DFT results

MACE-MPA-0 (machine-learned potential) predicts that L21 MnFe$_{2}$Si (-2.4% axial strain in the [111] direction) has an E$_{strained}$ − E$_{unstrained}$ of 7.548 meV/atom and a uniaxial stress (tension positive) of -9.557 GPa.
PET-MAD-S 1.6 (machine-learned potential) predicts that ordered Sn$_{0.5}$Ge$_{0.5}$ (R$\bar{3}$m) (+0.75% axial strain in the [11$\bar{2}$0] direction) has an E$_{strained}$ − E$_{unstrained}$ of 0.365 meV/atom and a uniaxial stress (tension positive) of 0.522 GPa.
GFN1-xTB (tight binding) predicts that zinc blende aluminum arsenide (+1.5% (001) biaxial strain) has an E$_{strained}$ − E$_{unstrained}$ of 2.182 meV/atom and an avg. in-plane stress (+ = tension) of 1.049 GPa.
EDIP (force field) predicts that 39R-silicon carbide (R3m) (+3% (11$\bar{2}$0) biaxial strain) has an E$_{strained}$ − E$_{unstrained}$ of 27.52 meV/atom and an avg. in-plane stress (+ = tension) of 13.62 GPa.
PET-MAD-S 1.6+D3(BJ) (machine-learned potential) gives M'-type yttrium tantalate (-1.6% (001) biaxial strain) an E$_{strained}$ − E$_{unstrained}$ of 5.804 meV/atom and an avg. in-plane stress (+ = tension) of -4.953 GPa.
PET-MAD-S 1.6 (machine-learned potential) gives ordered Ba$_{0.5}$Sr$_{0.5}$Hf$_{0.5}$Ti$_{0.5}$O$_{3}$ (Cm) (+2% axial strain in the [001] direction) an E$_{strained}$ − E$_{unstrained}$ of 4.143 meV/atom and a uniaxial stress (tension positive) of 4.999 GPa.
GFN1-xTB (tight binding) predicts that ordered MoSSe$_{0.75}$Te$_{0.25}$ (P3m1) (+1.5% (0001) biaxial strain) (remark: doubtful: it relaxed to a cell whose proportions differ from the given one's by over 8%) has an E$_{strained}$ − E$_{unstrained}$ of 4.168 meV/atom and an avg. in-plane stress (+ = tension) of 2.277 GPa.
LDA gives Ge2BiGaTe5 (P3m1) (-4.5% biaxial strain in the (0001) plane) an E$_{strained}$ − E$_{unstrained}$ of 29.75 meV/atom and an avg. in-plane stress (+ = tension) of -4.292 GPa.